DFT results

| Compound | Space group | System | expt. | Theory | Photon energy at which the absorption coefficient reaches 10 μm⁻¹ [eV] | Reflectance at 589 nm [%] | Index of refraction at 589 nm | Imaginary part of the refractive index at 589 nm | Index of refraction at 193 nm | Imaginary part of the refractive index at 193 nm |
|---|---|---|---|---|---|---|---|---|---|---|
| orthorhombic Ag2MgGeSe4 | Ama2 | - | - | r2SCAN meta-GGA | 1.670 | 23.49 | 2.734 | 0.593 | 2.434 | 1.785 |
| orthorhombic ZnMg3CsPAs2 | Pmm2 | -1% biaxial strain parallel to (010) | - | HSE06 hybrid DFT | 2.965 | 25.52 | 3.039 | 0.096 | 1.327 | 2.230 |
| monoclinic silver indium ditelluride | P21 | - | AgInTe2 (chalcopyrite, I-42d): refractive index = 3.4 | B1WC | 1.799 | 29.82 | 3.295 | 0.577 | 1.684 | 2.152 |
| monoclinic CuNbO3 (copper niobium oxide) | P21/c | +1.6% biaxial strain parallel to (100) | - | HSE06 hybrid DFT | 2.258 | 29.53 | 3.369 | 0.184 | 2.602 | 1.176 |